{"formula": "hexagonal NbB2", "sg": "P6/mmm", "case": "vacancy-mediated lanthanum diffusion, Nb-site substitutional–vacancy pair, vacancy also on the Nb site", "xc": "r²SCAN", "net atomic charge of La from Bader analysis, lowest-energy state [e]": 1.17, "magnetic moment of the lanthanum atom in the minimum-energy configuration [μ_B]": 0, "ΔV_rel (ground state) [Å3]": 8.8, "shortest La-B distance in the lowest-energy state [Å]": 2.55, "shortest La-Nb distance in the lowest-energy state [Å]": 3.14}
{"formula": "A-La2O3", "case": "Ge_La–Al_La, charge state -3", "xc": "r²SCAN", "net atomic charge from Bader analysis for one La atom 4.4 Å from the center of the defect [e]": 2.08, "net atomic charge from Bader analysis for one La atom 4.7 Å from the center of the defect [e]": 2.04, "net atomic charge from Bader analysis for one La atom 4.8 Å from the center of the defect [e]": 2.08, "net atomic charge from Bader analysis for one La atom 4.9 Å from the center of the defect [e]": 2.09, "net atomic charge from Bader analysis for one La atom 5.0 Å from the center of the defect [e]": 2.05, "average Bader charge of 2 O atoms 5.0 Å from the defect center [e]": -1.42}
{"formula": "hexagonal Os", "sg": "P63/mmc", "case": "vacancy-mediated lanthanum diffusion, Os-site substitutional–vacancy pair, vacancy also on the Os site", "xc": "r²SCAN", "net atomic charge of La from Bader analysis, lowest-energy state [e]": 1.05, "magnetic moment of the lanthanum atom in the minimum-energy configuration [μ_B]": 0, "ΔV_rel (ground state) [Å3]": 6.0, "shortest La-Os distance in the lowest-energy state [Å]": 2.54}